Relaxed structures from a DFT study of Sn on Cd's site at the Te core of the 30° Shockley partial in CdTe (F-43m)

They can include metastable forms and reference structures, such as a clean host or a free molecule. Learned potentials proposed many of the starting structures, and made any amorphous part.

The defect in the dipole's cell (Cd287SnTe288, charge +1, net moment 1 μB), relaxed in r2SCAN:
576
Lattice="24.8616 -22.7179 1.0841 23.4425 22.7179 -1.3517 0 0 18.5481" pbc="T T T"
Te 14.402 10.835 -0.658
Cd 33.18 11.864 -0.672
Te 30.52 10.884 -0.555
Te 19.822 7.066 -0.48
Te 27.888 7.085 -0.454
Cd 30.544 8.057 -0.53
Te 22.481 10.85 -0.485
Cd 17.089 11.769 -0.545
Cd 25.157 11.802 -0.489
Te 17.12 14.629 -0.547
Te 25.172 14.641 -0.466
Cd 19.813 15.56 -0.472
Cd 27.848 15.607 -0.51
Cd 27.959 4.254 -0.356
Cd 22.499 8.006 -0.443
Te 19.877 18.411 -0.392
Te 27.893 18.443 -0.428
Cd 22.572 19.375 -0.376
Te 30.874 -0.511 -0.127
Cd 25.515 0.466 -0.134
Cd 33.484 0.515 -0.128
Cd 17.459 0.374 -0.03
Te 20.354 -4.25 0.128
Te 28.423 -4.267 0.071
Cd 31.101 -3.35 0.112
Cd 23.017 -3.313 0.063
Te 33.912 -8.035 0.244
Te 36.618 -4.208 0.206
Te 17.768 -8.038 0.34
Cd 36.596 -7.092 0.328
Cd 15.05 -3.233 0.343
Cd 12.413 -7.077 0.598
Cd 39.327 -3.382 0.608
Te 9.738 -8.037 0.724
Te 12.401 -4.271 0.673
Cd 7.127 -3.296 0.85
Te 47.592 -0.498 0.849
Te 39.591 -0.504 0.909
Cd 44.945 0.471 0.913
Te 7.268 -0.459 0.958
Cd 4.62 0.498 1.067
Te 4.885 3.329 1.323
Cd 7.6 4.252 1.349
Cd 39.955 4.374 1.32
Te 7.66 7.103 1.445
Te 39.932 7.176 1.4
Cd 37.229 0.757 1.562
Te 13.139 3.182 1.647
Te 37.253 3.512 1.636
Cd 10.368 7.995 1.574
Cd 34.539 8.127 1.624
Te 34.534 10.937 1.637
Te 15.77 7.051 1.75
Cd 13.067 11.797 1.652
Cd 15.792 4.194 1.813
Te 31.902 7.114 1.785
Cd 18.453 7.987 1.831
Te 18.445 10.842 1.779
Te 26.505 10.864 1.829
Cd 21.128 11.781 1.83
Cd 29.174 11.827 1.769
Te 21.153 14.628 1.846
Te 29.178 14.658 1.8
Cd 31.936 4.293 1.87
Te 23.863 7.08 1.882
Cd 26.532 8.029 1.863
Cd 23.836 15.583 1.856
Te 23.893 18.425 1.936
Cd 26.576 19.401 1.899
Cd 13.658 0.315 2.02
Te 21.28 3.302 1.957
Te 29.311 3.291 1.97
Cd 23.945 4.242 1.981
Te 26.871 -0.492 2.194
Te 34.867 -0.502 2.203
Cd 21.52 0.474 2.184
Cd 29.52 0.466 2.176
Te 18.88 -0.486 2.274
Cd 24.405 -18.444 2.44
Te 24.38 -4.257 2.386
Te 32.493 -4.267 2.446
Cd 27.05 -3.326 2.378
Te 21.72 -19.419 2.512
Te 24.474 -15.609 2.528
Cd 27.16 -14.659 2.503
Te 27.178 -11.817 2.527
Cd 29.864 -10.888 2.545
Te 21.784 -8.028 2.541
Te 29.851 -8.039 2.5
Cd 24.457 -7.091 2.487
Cd 35.182 -3.371 2.489
Cd 19.013 -3.312 2.457
Cd 19.178 -14.619 2.619
Te 35.245 -11.86 2.63
Cd 21.826 -10.857 2.567
Cd 32.537 -7.129 2.556
Te 16.372 -4.287 2.618
Te 19.149 -11.801 2.661
Te 37.943 -8.049 2.661
Cd 16.422 -7.101 2.665
Cd 13.772 -10.855 2.836
Te 13.754 -8.041 2.894
Cd 40.641 -7.152 2.853
Te 40.696 -4.285 2.925
Cd 43.41 -3.365 3.012
Cd 11.11 -3.279 3.026
Cd 8.407 -7.089 3.053
Te 8.437 -4.267 3.143
Te 43.594 -0.516 3.22
Cd 40.982 0.515 3.233
Te 11.199 -0.473 3.276
Cd 8.587 0.542 3.277
Te 3.281 -0.475 3.378
Cd 0.629 0.48 3.44
Te 41.188 3.318 3.623
Te 8.959 3.346 3.672
Cd 38.592 8.111 3.731
Cd 11.724 4.188 3.888
Te 11.705 7.05 3.907
Te 35.904 7.21 3.932
Cd 35.857 4.415 3.968
Te 14.407 10.835 3.982
Cd 33.18 11.863 3.965
Cd 14.4 7.965 4.063
Cd 30.544 8.057 4.106
Te 30.52 10.882 4.082
Cd 17.091 11.769 4.094
Cd 25.155 11.802 4.148
Te 17.121 14.629 4.09
Cd 27.845 15.608 4.125
Te 17.22 3.286 4.166
Te 33.286 3.318 4.196
Te 19.82 7.073 4.162
Te 27.889 7.085 4.183
Cd 22.498 8.009 4.196
Te 22.478 10.852 4.152
Te 25.169 14.641 4.171
Cd 19.814 15.559 4.166
Te 19.876 18.41 4.245
Te 27.89 18.442 4.206
Te 25.309 3.296 4.31
Cd 19.891 4.23 4.259
Cd 27.961 4.255 4.282
Cd 22.57 19.374 4.261
Te 14.917 -0.504 4.516
Te 22.876 -0.482 4.512
Te 30.87 -0.509 4.512
Cd 25.527 0.468 4.505
Cd 33.481 0.514 4.51
Cd 17.54 0.48 4.595
Cd 28.414 -18.445 4.732
Te 28.419 -4.265 4.708
Cd 23.028 -3.313 4.702
Cd 31.097 -3.348 4.748
Te 25.719 -19.405 4.752
Cd 20.432 -18.433 4.838
Te 28.494 -15.603 4.817
Cd 25.834 -10.873 4.844
Te 25.805 -8.034 4.81
Cd 28.485 -7.109 4.811
Te 20.371 -4.263 4.772
Te 36.618 -4.21 4.843
Te 20.472 -15.605 4.931
Cd 31.192 -14.676 4.853
Cd 23.154 -14.648 4.851
Te 23.153 -11.814 4.884
Te 31.215 -11.824 4.866
Te 33.914 -8.048 4.883
Cd 20.437 -7.089 4.865
Cd 15.031 -3.291 4.934
Cd 17.806 -10.864 4.988
Cd 33.912 -10.916 4.951
Te 17.773 -8.046 4.976
Cd 36.595 -7.094 4.964
Te 15.127 -11.796 5.137
Cd 12.417 -7.099 5.23
Cd 39.328 -3.383 5.245
Te 12.399 -4.29 5.32
Te 9.737 -8.038 5.361
Cd 7.127 -3.296 5.469
Te 39.593 -0.505 5.546
Te 47.587 -0.498 5.482
Cd 44.941 0.47 5.548
Te 7.248 -0.46 5.58
Cd 4.609 0.502 5.71
Cd 12.478 0.302 5.794
Te 4.886 3.33 5.963
Cd 7.607 4.25 6.001
Cd 39.955 4.375 5.958
Te 39.932 7.177 6.038
Te 7.663 7.1 6.093
Cd 37.231 0.757 6.198
Te 13.039 3.158 6.196
Cd 10.38 7.963 6.245
Te 37.254 3.512 6.273
Cd 34.537 8.121 6.26
Te 34.533 10.931 6.272
Cd 13.062 11.797 6.287
Te 15.74 6.973 6.385
Te 31.9 7.11 6.422
Te 18.432 10.815 6.415
Cd 29.17 11.821 6.405
Te 29.171 14.651 6.435
Cd 15.746 4.081 6.453
Cd 31.935 4.29 6.507
Te 23.863 7.078 6.518
Cd 18.411 7.954 6.468
Cd 26.531 8.026 6.5
Te 26.501 10.86 6.465
Cd 21.113 11.765 6.468
Te 21.146 14.616 6.483
Cd 23.828 15.576 6.492
Cd 26.57 19.395 6.532
Te 21.276 3.299 6.592
Te 29.31 3.289 6.609
Cd 23.94 4.241 6.616
Te 23.887 18.419 6.573
Te 26.866 -0.493 6.841
Te 34.869 -0.503 6.839
Cd 21.531 0.471 6.819
Cd 29.515 0.463 6.818
Te 18.893 -0.482 6.9
Te 24.38 -4.256 7.031
Cd 27.05 -3.327 7.019
Te 21.718 -19.42 7.148
Cd 24.403 -18.445 7.076
Cd 27.159 -14.659 7.136
Te 29.85 -8.039 7.134
Cd 24.454 -7.091 7.127
Te 32.493 -4.265 7.08
Cd 35.183 -3.372 7.125
Cd 18.999 -3.311 7.073
Te 24.473 -15.609 7.162
Te 27.177 -11.817 7.161
Cd 21.824 -10.855 7.208
Cd 29.863 -10.889 7.179
Te 21.781 -8.026 7.188
Cd 32.535 -7.125 7.186
Te 16.363 -4.285 7.245
Cd 19.177 -14.616 7.259
Te 35.247 -11.881 7.278
Te 19.147 -11.797 7.304
Te 37.942 -8.05 7.298
Cd 16.426 -7.093 7.293
Cd 13.776 -10.872 7.468
Te 13.764 -8.061 7.521
Cd 40.64 -7.154 7.49
Te 40.695 -4.287 7.562
Cd 43.409 -3.365 7.65
Cd 11.07 -3.239 7.626
Cd 8.399 -7.095 7.688
Te 8.417 -4.276 7.774
Te 43.595 -0.516 7.858
Cd 8.641 0.421 7.896
Cd 40.984 0.515 7.871
Te 3.263 -0.48 8.012
Te 11.23 -0.509 8.124
Cd 0.615 0.481 8.077
Te 8.93 3.27 8.317
Te 41.187 3.318 8.261
Cd 38.593 8.112 8.37
Cd 11.691 4.039 8.517
Cd 35.857 4.415 8.605
Te 11.712 6.948 8.558
Te 35.905 7.21 8.569
Te 14.4 10.82 8.612
Cd 33.176 11.851 8.6
Cd 14.379 7.949 8.677
Cd 30.54 8.05 8.743
Te 30.515 10.875 8.718
Cd 17.085 11.76 8.725
Te 17.118 14.621 8.726
Te 17.199 3.23 8.804
Te 33.287 3.317 8.833
Te 19.811 7.057 8.791
Te 27.884 7.08 8.821
Cd 22.489 7.999 8.829
Te 22.473 10.843 8.788
Cd 25.149 11.796 8.783
Te 25.163 14.635 8.806
Cd 19.81 15.556 8.801
Cd 27.839 15.602 8.758
Te 27.88 18.436 8.842
Te 14.879 -0.571 8.942
Te 25.303 3.291 8.946
Cd 19.855 4.21 8.882
Cd 27.956 4.249 8.919
Te 19.874 18.407 8.882
Cd 22.569 19.373 8.898
Te 30.874 -0.512 9.149
Cd 25.508 0.463 9.149
Cd 33.484 0.514 9.147
Te 22.852 -0.481 9.167
Cd 17.46 0.38 9.216
Te 28.422 -4.268 9.345
Cd 23.015 -3.312 9.341
Te 25.715 -19.405 9.39
Cd 28.411 -18.445 9.366
Te 25.809 -8.037 9.446
Cd 28.488 -7.112 9.448
Te 20.35 -4.247 9.41
Cd 31.1 -3.352 9.386
Cd 20.432 -18.435 9.476
Te 28.487 -15.602 9.454
Cd 23.156 -14.651 9.488
Cd 31.182 -14.671 9.488
Te 23.156 -11.817 9.52
Te 31.212 -11.82 9.503
Cd 25.836 -10.876 9.481
Te 33.911 -8.036 9.516
Cd 20.428 -7.075 9.506
Te 36.618 -4.208 9.48
Te 20.474 -15.607 9.567
Cd 17.802 -10.851 9.628
Cd 33.905 -10.899 9.575
Te 17.763 -8.031 9.62
Cd 36.596 -7.093 9.6
Cd 15.051 -3.265 9.597
Te 15.126 -11.794 9.779
Cd 12.419 -7.131 9.852
Te 12.416 -4.331 9.895
Cd 39.328 -3.382 9.881
Te 9.733 -8.052 9.992
Cd 7.112 -3.295 10.098
Te 47.59 -0.5 10.126
Te 7.21 -0.46 10.217
Te 39.593 -0.504 10.183
Cd 44.943 0.469 10.188
Cd 4.574 0.502 10.344
Te 4.877 3.329 10.602
Cd 7.596 4.248 10.616
Cd 39.955 4.376 10.596
Te 7.656 7.097 10.724
Te 39.931 7.177 10.678
Cd 37.232 0.757 10.836
Cd 10.364 7.992 10.822
Te 13.117 3.189 10.907
Te 37.254 3.512 10.911
Cd 34.538 8.121 10.898
Te 34.532 10.932 10.911
Cd 13.067 11.793 10.919
Te 15.764 7.043 11.016
Cd 29.165 11.813 11.041
Cd 15.782 4.186 11.061
Cd 31.935 4.289 11.144
Te 31.9 7.11 11.059
Cd 18.448 7.981 11.102
Cd 26.523 8.019 11.136
Te 18.441 10.835 11.052
Te 26.495 10.854 11.101
Cd 21.124 11.776 11.104
Te 21.15 14.624 11.12
Te 29.162 14.643 11.071
Cd 23.833 15.579 11.129
Cd 13.611 0.344 11.198
Te 21.26 3.294 11.218
Te 29.31 3.288 11.245
Te 23.854 7.071 11.154
Te 23.888 18.421 11.211
Cd 26.57 19.397 11.17
Cd 23.93 4.232 11.25
Te 26.871 -0.496 11.472
Te 34.869 -0.503 11.477
Cd 21.479 0.466 11.469
Cd 29.519 0.464 11.452
Te 18.824 -0.481 11.568
Cd 24.403 -18.445 11.715
Te 24.381 -4.26 11.662
Te 32.494 -4.268 11.72
Cd 19.013 -3.307 11.736
Cd 27.051 -3.329 11.653
Te 21.718 -19.42 11.786
Te 24.473 -15.609 11.802
Cd 27.16 -14.659 11.777
Te 27.178 -11.817 11.8
Cd 21.825 -10.858 11.841
Cd 29.864 -10.889 11.818
Te 21.784 -8.03 11.816
Te 29.851 -8.04 11.773
Cd 24.457 -7.094 11.761
Cd 32.537 -7.13 11.829
Cd 35.183 -3.372 11.763
Cd 19.177 -14.618 11.893
Te 35.244 -11.863 11.9
Te 19.147 -11.799 11.937
Te 37.943 -8.052 11.933
Cd 16.418 -7.096 11.947
Te 16.363 -4.274 11.903
Cd 13.775 -10.872 12.111
Cd 40.64 -7.154 12.125
Te 13.756 -8.058 12.166
Te 40.695 -4.287 12.198
Cd 11.095 -3.437 12.225
Cd 8.39 -7.119 12.317
Cd 43.41 -3.366 12.287
Te 11.113 -0.586 12.317
Te 8.399 -4.295 12.402
Te 43.594 -0.517 12.496
Cd 8.513 0.54 12.522
Cd 40.983 0.514 12.508
Te 3.27 -0.479 12.666
Cd 0.619 0.481 12.722
Te 8.968 3.325 12.948
Te 41.187 3.317 12.898
Cd 38.591 8.113 13.01
Cd 11.713 4.234 13.129
Cd 35.857 4.415 13.242
Te 11.701 7.077 13.176
Te 35.904 7.211 13.207
Cd 33.175 11.852 13.238
Cd 14.406 7.974 13.324
Te 14.407 10.842 13.254
Te 17.207 3.297 13.437
Te 19.817 7.068 13.435
Cd 30.541 8.051 13.38
Te 22.477 10.848 13.426
Te 30.515 10.877 13.355
Cd 17.094 11.773 13.365
Cd 25.154 11.799 13.422
Te 17.122 14.632 13.364
Te 25.168 14.639 13.444
Cd 19.815 15.56 13.44
Cd 27.844 15.604 13.398
Te 33.287 3.318 13.47
Cd 19.895 4.223 13.527
Te 27.884 7.081 13.456
Cd 22.496 8.005 13.469
Te 19.877 18.411 13.52
Te 27.888 18.44 13.478
Cd 22.572 19.374 13.537
Te 25.302 3.293 13.579
Cd 27.955 4.25 13.555
Te 14.833 -0.524 13.78
Te 22.862 -0.486 13.783
Te 30.874 -0.51 13.785
Cd 25.516 0.465 13.776
Cd 33.484 0.514 13.784
Cd 17.51 0.511 13.9
Te 25.716 -19.405 14.028
Cd 28.41 -18.443 14.008
Te 20.37 -4.265 14.046
Te 28.421 -4.266 13.982
Cd 23.029 -3.315 13.977
Cd 31.099 -3.349 14.022
Cd 20.431 -18.434 14.112
Te 28.492 -15.602 14.094
Cd 31.189 -14.674 14.128
Cd 23.154 -14.65 14.125
Te 31.214 -11.824 14.141
Cd 25.835 -10.875 14.118
Te 25.808 -8.036 14.083
Cd 20.437 -7.093 14.14
Cd 28.487 -7.11 14.085
Te 36.618 -4.211 14.116
Te 20.472 -15.607 14.203
Te 23.155 -11.816 14.157
Cd 33.912 -10.917 14.22
Te 33.914 -8.049 14.156
Cd 36.595 -7.095 14.235
Cd 15.01 -3.356 14.229
Cd 17.804 -10.862 14.263
Te 17.77 -8.042 14.255
Te 15.124 -11.792 14.423
Cd 12.412 -7.145 14.502
Cd 39.327 -3.384 14.518
Te 9.725 -8.048 14.632
Te 12.374 -4.324 14.57
Cd 7.124 -3.307 14.74
Te 39.592 -0.505 14.819
Te 47.588 -0.499 14.766
Cd 44.941 0.47 14.826
Te 7.264 -0.466 14.865
Sn 12.316 0.477 14.851
Cd 4.616 0.501 14.984
Te 4.894 3.329 15.236
Cd 39.955 4.376 15.232
Cd 7.613 4.249 15.273
Te 39.932 7.177 15.314
Te 7.663 7.097 15.367
Cd 37.232 0.758 15.473
Te 13.097 3.332 15.497
Te 37.254 3.512 15.548
Cd 10.375 7.974 15.524
Cd 34.538 8.125 15.535
Te 34.533 10.936 15.548
Cd 13.063 11.8 15.561
Te 15.755 7.028 15.665
Te 31.9 7.113 15.696
Cd 18.438 7.981 15.746
Te 18.441 10.836 15.69
Te 26.502 10.861 15.739
Cd 21.125 11.776 15.743
Cd 29.171 11.821 15.68
Te 29.171 14.652 15.71
Cd 15.87 4.162 15.775
Cd 31.935 4.292 15.781
Te 23.863 7.077 15.792
Cd 26.532 8.026 15.774
Te 21.152 14.625 15.758
Cd 23.835 15.58 15.768
Te 23.895 18.423 15.848
Cd 26.579 19.397 15.81
Te 21.274 3.299 15.864
Te 29.309 3.29 15.881
Cd 23.942 4.239 15.889
Te 26.868 -0.493 16.107
Te 34.87 -0.503 16.113
Cd 21.513 0.47 16.086
Cd 29.517 0.465 16.089
Te 18.866 -0.483 16.175
Te 24.383 -4.258 16.303
Cd 18.998 -3.316 16.344
Cd 27.053 -3.327 16.291
Te 21.717 -19.42 16.423
Cd 24.402 -18.445 16.352
Te 24.472 -15.609 16.437
Cd 27.157 -14.657 16.412
Te 27.177 -11.816 16.436
Te 29.851 -8.038 16.409
Cd 24.458 -7.093 16.4
Te 32.494 -4.266 16.354
Cd 35.184 -3.372 16.399
Cd 19.178 -14.618 16.532
Cd 21.826 -10.858 16.481
Cd 29.863 -10.887 16.453
Te 21.785 -8.029 16.459
Cd 32.537 -7.126 16.46
Te 16.356 -4.279 16.539
Te 35.246 -11.875 16.553
Te 19.149 -11.8 16.575
Te 37.942 -8.047 16.571
Cd 16.422 -7.093 16.572
Cd 13.773 -10.857 16.752
Te 13.755 -8.043 16.815
Cd 40.64 -7.151 16.764
Te 40.695 -4.285 16.836
Cd 43.41 -3.365 16.924
Cd 11.077 -3.326 16.9
Cd 8.399 -7.102 16.966
Te 8.409 -4.277 17.051
Te 43.593 -0.516 17.134
Cd 40.982 0.514 17.144
Cd 8.639 0.448 17.181
Te 3.283 -0.478 17.292
Te 11.266 -0.539 17.305
Cd 0.63 0.481 17.354
Te 41.188 3.316 17.534
Te 8.956 3.28 17.59
Cd 38.591 8.116 17.645
Te 11.715 6.976 17.839
Te 35.904 7.212 17.844
Cd 11.704 4.079 17.877
Cd 35.857 4.417 17.879
Cd 14.387 7.967 17.972
Te 17.233 3.236 18.111
Te 33.287 3.319 18.106
Te 14.87 -0.539 18.236
Te 25.307 3.295 18.219
Cd 19.887 4.22 18.171
Te 22.861 -0.481 18.42
Cd 28.415 -18.445 18.64
Te 25.719 -19.404 18.663
Te 28.489 -15.603 18.727
Te 25.81 -8.036 18.72
Cd 28.489 -7.11 18.722
Cd 20.432 -18.436 18.75
Te 20.474 -15.608 18.841
Cd 23.156 -14.651 18.763
Cd 31.181 -14.668 18.762
Te 23.157 -11.817 18.795
Te 31.212 -11.818 18.776
Cd 25.837 -10.875 18.756
Cd 20.432 -7.078 18.776
Cd 17.805 -10.857 18.899
Cd 33.906 -10.898 18.854
Te 15.125 -11.789 19.056
